Calculated properties

Formula	Space group	Functional	Remark	Pugh's ratio B/G	Longitudinal sound velocity [km/s]	Shear sound velocity [km/s]	Mean sound speed [km/s]	T_Debye [K]	Minimum phonon thermal conductivity [W/m-K]	experimental value
Sc5Cu4Au	P4/mmm	r2SCAN	metallic, and in good metals electrons carry most of the heat	2.24	4.97	2.63	2.94	338	0.85	-
α-manganese(IV) fluoride	-	r2SCAN+U	-	1.48	3.88	2.31	2.56	332	0.90	-
Sr2NiPdP2	#187	r2SCAN	metallic, and in good metals electrons carry most of the heat	2.07	5.05	2.74	3.05	329	0.77	-
Ba2SrU3N8	R3m	r2SCAN	-	2.53	4.12	2.09	2.35	261	0.65	-
V5Fe2	#12	r2SCAN	metallic, and in good metals electrons carry most of the heat	1.86	5.77	3.23	3.59	458	1.2	-
ScVO4 (scandium orthovanadate)	#63	r2SCAN	-	1.82	6.83	3.85	4.28	542	1.5	-
MnRuRhZn	#216	r2SCAN	metallic, and in good metals electrons carry most of the heat	2.00	5.72	3.13	3.49	439	1.2	-
La4N2S3	#12	r2SCAN+rVV10	-	1.94	4.51	2.49	2.78	283	0.62	-
Sc8C3NS4	R-3m	r2SCAN	metallic, and in good metals electrons carry most of the heat	1.35	8.55	5.22	5.76	696	1.7	-
Co3Ir5	#15	r2SCAN	metallic, and in good metals electrons carry most of the heat	2.15	5.16	2.76	3.09	389	1.1	-
quadruple perovskite EuCu3Fe4O12	-	r2SCAN+U	-	2.11	7.35	3.96	4.42	609	1.8	-
NpO2Br2	#139	r2SCAN+rVV10	-	1.61	3.70	2.15	2.39	241	0.51	-
LaY6Al2	#12	r2SCAN	metallic, and in good metals electrons carry most of the heat	1.61	4.30	2.51	2.78	266	0.54	-
Ti5Co	#194	r2SCAN	metallic, and in good metals electrons carry most of the heat	2.36	6.10	3.17	3.55	420	1.1	-
Zn3Al2Te6	#146	r2SCAN+rVV10	-	1.79	3.63	2.06	2.29	220	0.45	-
YScV2O8	#119	r2SCAN	-	2.75	7.41	3.67	4.12	528	1.5	-
Y3Sc2S7	#12	r2SCAN	metallic, and in good metals electrons carry most of the heat	1.89	6.23	3.47	3.87	416	0.96	-
Ca2MgPt3Si4	P-4m2	r2SCAN	metallic, and in good metals electrons carry most of the heat	2.68	4.85	2.42	2.72	309	0.79	-
WO3 (tungstia)	#129	r2SCAN	-	1.69	6.55	3.76	4.18	517	1.4	WO3 (phase not stated): Debye temperature 380 K (1 to 55 K, calorimetric, heat capacity)
CaIrPt	#74	r2SCAN	metallic, and in good metals electrons carry most of the heat	2.14	4.55	2.44	2.73	309	0.76	-
MgPd2In4	#166	r2SCAN	metallic, and in good metals electrons carry most of the heat	3.32	3.52	1.63	1.84	193	0.47	-
Cu2HgGeSe2S2	C2	r2SCAN	-	2.61	4.17	2.10	2.36	252	0.60	-
Hf3NiIr2ZnGa2	#38	r2SCAN	metallic, and in good metals electrons carry most of the heat	2.47	4.46	2.29	2.56	302	0.79	-
C24H26Cl2CoN4O16	#2	r2SCAN+rVV10	-	2.78	3.63	1.79	2.01	283	0.90	-